Calculated properties

NH2NH on Ru(0001) with 1.3 cod nm⁻² preadsorbed, 1.59 nm² cell, cod: 1,5-cyclooctadiene | optB88-vdW//rev-vdW-DF2 (remark: the same calculation in rev-vdW-DF2 missed its lab check on clean surfaces) | E_f (vs. NH3(g), H2(g)) 0.39 eV